When monoclinic VTc₂O₈ in C2/m, No. 12 is calculated with r2SCAN+SOC, the orbital moments (spins along [−0.10 0 1], V) is -0.042 μB and the orbital moments (spins along [−0.10 0 1], Tc) is -0.005 μB. We ran r²SCAN on orthorhombic MgAu₂In in Pmmn, No. 59 and found that its quadrupole coupling size (Au) is 31.0 MHz, its highest NQR line (Au) is 15.6 MHz and its field gradient's asymmetry (In) is 0.08. When Mn on Cd's site in RbCdCl3 in Pnma (in the growth that favours it most) is calculated with r2SCAN+rVV10 with HSE06 band edges, the formation energy with Fermi level in mid gap is 0.04 eV. When LiOsWO6 in P42nm is calculated with r²SCAN, the quadrupole coupling size (Os) is 127 MHz, the highest NQR line (Os) is 64.1 MHz and the field gradient's asymmetry (W) is 0.28. When Y2CoFeO6 in C2/m is calculated with r2SCAN+U, the magnetisation is 0.54 T. When orthorhombic TaCoPd in Cmcm, No. 63 is calculated with r2SCAN+SOC, the orbital moments (spins along c, Ta) is -0.018 μB. When rhombohedral Y₂Rh₃Au in R3̄m, No. 166 is calculated with r²SCAN, the field gradient Vzz (Au) is -24.9 ×10²¹ V/m² and the field gradient's asymmetry (Au) is 0.00. When monoclinic Cu₂HgSiTe₂Se₂ in C2, No. 5 is calculated with r2SCAN+rVV10, the field gradient Vzz (Hg) is 11.7 ×10²¹ V/m² and the field gradient's asymmetry (Hg) is 0.30. When monoclinic Ra₂AcRuO₆ in C2/m, No. 12 is calculated with r2SCAN+SOC, the magnetic anisotropy constant is 0.014 MJ/m³ and the magnetic anisotropy energy is 0.014 meV per magnetic atom. We ran HSE06 on substitutional C on the O site (CO) in glassy GeO₂ (mean over sites) (remark: this method failed its lab check; a learned potential made the glass; only 2 of 6 sites gave a value) and found that its effective correlation energy U (charge 0) is -0.93 eV. In the lab, BiCuOSe (P4/nmm) shows a band gap of 0.8 eV (ZrCuSiAs type). We ran G₀W₀@r2SCAN, plus r2SCAN's shift by spin-orbit coupling on tetragonal BiCuOSe in P4/nmm, No. 129 (on the r2SCAN structure) and found that its computed band gap is 0.70 eV. We ran r²SCAN on tetragonal Rb₂Li₂BaF₇ in I4/mmm, No. 139 and found that its spin wave stiffness is 452 meV Å² and its exchange stiffness is 1.0 pJ/m. We ran r2SCAN+rVV10 on rhombohedral CdS in R3m, No. 160 and found that its rms displacement along one axis at 298 K (Cd) is 0.140 Å and its rms displacement along one axis at 298 K (S) is 0.126 Å. We ran r2SCAN+SOC on tetragonal Ir₂FeSi in P4/mmm, No. 123 and found that its magnetic anisotropy constant is 0.54 MJ/m³ and its magnetic anisotropy energy is 0.18 meV per magnetic atom. When rhombohedral Ti₃Fe₈Al in R3m, No. 160 is calculated with r2SCAN+SOC, the orbital moments (spins along c, Al) is -0.002 μB and the orbital moments (spins along a, Al) is -0.003 μB. When tetragonal Ti₅Mn₄Pt in P4/mmm, No. 123 is calculated with r2SCAN+SOC, the magnetic anisotropy constant is -0.17 MJ/m³ and the magnetic anisotropy energy is -0.073 meV per magnetic atom.